First-principles data

HSE06 with spin-orbit coupling where it matters, at 300 K gives GeHf3O8 in P-43m (carriers: electrons) a conduction-band DOS effective mass from HSE06 of 2.45 m_e.
HSE06 with spin-orbit coupling where it matters, at 300 K predicts that Al6Be8Ge2Mg3N16 in P-3m1 has a conduction-band DOS effective mass from HSE06 of 0.38 m_e.
HSE06 with spin-orbit coupling where it matters, at 300 K gives Hf3In4O12 in P-1 (carriers: electrons) a conduction-band DOS effective mass from HSE06 of 0.35 m_e.
HSE06 with spin-orbit coupling where it matters, at 300 K predicts that Ga2Ge2O7 in P21/c (carriers: electrons) has a conduction-band DOS effective mass from HSE06 of 0.32 m_e.
HSE06 with spin-orbit coupling where it matters, at 300 K gives Al7N6O2Rb in I-4m2 (carriers: electrons) a conduction-band DOS effective mass from HSE06 of 0.73 m_e.
HSE06 with spin-orbit coupling where it matters, at 300 K predicts that As2O6Pb in P-31m has a conduction-band DOS effective mass from HSE06 of 0.37 m_e.
HSE06 with spin-orbit coupling where it matters, at 300 K predicts that corundum-type Ga2O3 has a conduction-band DOS effective mass from HSE06 of 0.26 m_e.
HSE06 with spin-orbit coupling where it matters, at 300 K predicts that Be2MgN2 in P-3m1 has a conduction-band DOS effective mass from HSE06 of 2.13 m_e.
HSE06 with spin-orbit coupling where it matters, at 300 K predicts that Lu3O6Y in Ia-3 (carriers: electrons) has a conduction-band DOS effective mass from HSE06 of 0.45 m_e.
HSE06 with spin-orbit coupling where it matters, at 300 K gives dolomite-type B2BaO6Sn a conduction-band DOS effective mass from HSE06 of 0.70 m_e.
HSE06 with spin-orbit coupling where it matters, at 300 K predicts that LaZr3N5 in Cmcm (carriers: electrons) has a conduction-band DOS effective mass from HSE06 of 0.48 m_e.
HSE06 with spin-orbit coupling where it matters, at 300 K predicts that GeO3Zn in P3112 has a conduction-band DOS effective mass from HSE06 of 0.28 m_e.
HSE06 with spin-orbit coupling where it matters, at 300 K gives BaO2Zn in P3121 a conduction-band DOS effective mass from HSE06 of 0.39 m_e.
HSE06 with spin-orbit coupling where it matters, at 300 K predicts that BaClFGa2Ge2Mg3O10 in P21 (carriers: electrons) has a conduction-band DOS effective mass from HSE06 of 0.40 m_e.
HSE06 with spin-orbit coupling where it matters, at 300 K gives Al3Cu2MgPS5 in P-4 (carriers: both) a conduction-band DOS effective mass from HSE06 of 0.59 m_e and a hole density-of-states effective mass (HSE06) of 5.71 m_e.
HSE06 with spin-orbit coupling where it matters, at 300 K predicts that PtS4Ti in P-3m1 (carriers: electrons) has a conduction-band DOS effective mass from HSE06 of 3.36 m_e.